First-principles data

According to PET-OMat-S (machine-learned potential), Ga6NP5 (P3m1, #156) (ε_biax = +1% in the (0001) plane) has an energy relative to the unstrained cell of 2.153 meV/atom and a mean in-plane stress, positive in tension of 1.744 GPa. At the GFN1-xTB (tight binding) level, Al5As4Sb (Imm2, #44) (ε_biax = +1.2% in the (001) plane) shows an energy relative to the unstrained cell of 1.402 meV/atom and a mean in-plane stress, positive in tension of 0.805 GPa. According to rVV10, TiZr3SSe7 (P3m1, #156) (+3.6% equibiaxial strain in (0001), other strain components zero) (remark: doubtful: two programs disagree under rVV10) has an energy relative to the unstrained cell of 24.53 meV/atom. According to r²SCAN+D3(BJ), Se (C2221, #20) (+0.5% [100] uniaxial strain) (remark: doubtful: it relaxed to a cell whose proportions differ from the given one's by over 8%) has an energy relative to the unstrained cell of -0.087 meV/atom and a uniaxial stress, positive in tension of 0.194 GPa. According to PET-OMat-S+D3(BJ) (machine-learned potential), Cd3MgS2Te2 (Pmm2, #25) (ε_biax = +1.6% in the (100) plane) has an energy relative to the unstrained cell of 3.247 meV/atom and a mean in-plane stress, positive in tension of 1.131 GPa. At the SevenNet-0 (machine-learned potential) level, mu-Mo6Co7 (+1.6% [0001] uniaxial strain) shows an energy relative to the unstrained cell of 1.938 meV/atom and a uniaxial stress, positive in tension of 2.994 GPa. At the r²SCAN+D3(BJ) level, C10H8Br2F2Sb2Pt (P-1, #2) (+2% equibiaxial strain in (100), other strain components zero) shows an energy relative to the unstrained cell of 1.210 meV/atom and a mean in-plane stress, positive in tension of 0.685 GPa. At the PET-OMat-S (machine-learned potential) level, Ti3Pt2NiSi3 (P3m1, #156) (+2% uniaxial deformation along [11-20], cell otherwise fixed) shows an energy relative to the unstrained cell of 5.177 meV/atom and a uniaxial stress, positive in tension of 5.053 GPa. At the PET-OMAD-S (machine-learned potential) level, Zr2Pt2GaBi (I-42d, #122) (+2% equibiaxial strain in (110), other strain components zero) shows an energy relative to the unstrained cell of 15.31 meV/atom and a mean in-plane stress, positive in tension of 5.537 GPa. According to DFT-LDA, SiO2 (P6222) (+0.8% uniaxial strain along [0001]) has an energy relative to the unstrained cell of 0.238 meV/atom and a uniaxial stress, positive in tension of 0.788 GPa. According to DFT (PBEsol), Pb3Si3N8 (P-6, #174) (ε_biax = +0.8% in the (0001) plane) has an energy relative to the unstrained cell of 1.098 meV/atom and a mean in-plane stress, positive in tension of 1.779 GPa. At the PET-OMat-S (machine-learned potential) level, Sn2Ge3Se2Te3 (Imm2, #44) (+3% [001] uniaxial strain) shows an energy relative to the unstrained cell of 1.878 meV/atom and a uniaxial stress, positive in tension of 0.675 GPa. According to DFT (PBEsol), KRuO3 (R-3, #148) (ε_biax = +3% in the (0001) plane) has an energy relative to the unstrained cell of 21.71 meV/atom and a mean in-plane stress, positive in tension of 8.362 GPa. At the PET-OMAD-S (machine-learned potential) level, fcc Ir (Fm-3m, #225) (ε_biax = +1.5% in the (110) plane) shows an energy relative to the unstrained cell of 15.61 meV/atom and a mean in-plane stress, positive in tension of 11.19 GPa. At the PET-OMAD-S+D3(BJ) (machine-learned potential) level, SnSc6Te10 (R-3m, #166) (ε_biax = -1.5% in the (0001) plane) shows an energy relative to the unstrained cell of 3.158 meV/atom and a mean in-plane stress, positive in tension of -1.256 GPa. According to PET-OMAD-S+D3(BJ) (machine-learned potential), Mg2HfZrN4 (P2/m) (+1% biaxial strain in the (001) plane) has an energy relative to the unstrained cell of 2.989 meV/atom and a mean in-plane stress, positive in tension of 4.333 GPa. At the PET-OMat-S (machine-learned potential) level, TiMnPdCd (Pmmm) (+1.5% biaxial strain in the (010) plane) (remark: doubtful: it relaxed to a cell whose proportions differ from the given one's by over 8%) shows an energy relative to the unstrained cell of 3.523 meV/atom and a mean in-plane stress, positive in tension of 2.284 GPa. According to rVV10, C5Cl3MnO5Sn (P21/c, #14) (ε_biax = +1% in the (001) plane) has an energy relative to the unstrained cell of 0.257 meV/atom and a mean in-plane stress, positive in tension of 0.204 GPa. According to r2SCAN meta-GGA, Au5Sn (R32, #155) (ε_biax = -3% in the (11-20) plane) (remark: doubtful) has an energy relative to the unstrained cell of 11.86 meV/atom. At the PET-OMAD-S+D3(BJ) (machine-learned potential) level, CdI2-type NiO2 (+1.6% uniaxial deformation along [1-100], cell otherwise fixed) shows an energy relative to the unstrained cell of 2.513 meV/atom and a uniaxial stress, positive in tension of 5.128 GPa. According to GFN1-xTB (tight binding), NbW8 (I4/mmm, #139) (ε_biax = -3% in the (001) plane) has an energy relative to the unstrained cell of 39.70 meV/atom and a mean in-plane stress, positive in tension of -12.52 GPa. According to PET-OMAD-S (machine-learned potential), NiCuAl2 (P4/mmm, #123) (ε_biax = +1% in the (001) plane) has an energy relative to the unstrained cell of 0.678 meV/atom and a mean in-plane stress, positive in tension of 0.918 GPa. According to MEAM (force field), L10 PtFe (P4/mmm, #123) (ε_biax = -0.8% in the (001) plane) (remark: not the ground state) has an energy relative to the unstrained cell of 1.170 meV/atom and a mean in-plane stress, positive in tension of -1.806 GPa. At the DFT (PBEsol) level, LiAcFeH6 (P3m1, #156) (-1% [0001] uniaxial strain) shows an energy relative to the unstrained cell of 0.319 meV/atom and a uniaxial stress, positive in tension of -0.899 GPa. According to PBEsol+D3(BJ), SrGa2 (P6/mmm, #191) (+3% [1-100] uniaxial strain) (remark: doubtful) has an energy relative to the unstrained cell of 7.655 meV/atom. At the DFT (PBEsol) level, Pd2AuTe6 (P-31m, #162) (ε_biax = -1.2% in the (0001) plane) shows an energy relative to the unstrained cell of 2.644 meV/atom and a mean in-plane stress, positive in tension of -1.423 GPa. At the PET-MAD-S 1.6 (machine-learned potential) level, AgH2OCl (Pmma, #51) (ε_biax = +1% in the (001) plane) shows an energy relative to the unstrained cell of 0.261 meV/atom and a mean in-plane stress, positive in tension of 0.292 GPa. At the r²SCAN+D3(BJ) level, Li2TeCl6 (P-31m, #162) (+4.5% [1-100] uniaxial strain) shows an energy relative to the unstrained cell of 5.283 meV/atom and a uniaxial stress, positive in tension of 1.648 GPa. According to r2SCAN meta-GGA, Ag5Cu3 (Amm2, #38) (-1.6% [010] uniaxial strain) (remark: doubtful) has an energy relative to the unstrained cell of 1.331 meV/atom. At the MACE-MPA-0 (machine-learned potential) level, MnPt4CoNi3 (Imm2, #44) (+3% equibiaxial strain in (001), other strain components zero) shows an energy relative to the unstrained cell of 32.45 meV/atom and a mean in-plane stress, positive in tension of 11.78 GPa. According to SevenNet-0 (machine-learned potential), Ba2CaRuSe6 (I4/m, #87) (ε_biax = -2.4% in the (001) plane) has an energy relative to the unstrained cell of 10.70 meV/atom and a mean in-plane stress, positive in tension of -2.702 GPa. At the PET-OMat-S (machine-learned potential) level, zeta phase FeZn13 (ε_biax = +1.2% in the (001) plane) shows an energy relative to the unstrained cell of 1.649 meV/atom and a mean in-plane stress, positive in tension of 1.477 GPa.